Calculated properties

HI* → H* + I* on CO-precovered Ir(111) (7.8 CO/nm²), 1.03 nm² of surface per periodic cell by harmonic transition-state theory on optB88-vdW//rev-vdW-DF2 (remark: the same calculation in rev-vdW-DF2 missed its lab check on clean surfaces' barriers; the layer rearranges into a higher form than its reference, and a lower one may exist; an adsorbed state may be short-lived; the saddle is mainly another motion than the bond's breaking) → log10 of the forward rate coefficient in s⁻¹ at 200 °C 11.7, log10 of the forward rate coefficient in s⁻¹ at 300 °C 11.9, log10 of the forward rate coefficient in s⁻¹ at 400 °C 12.0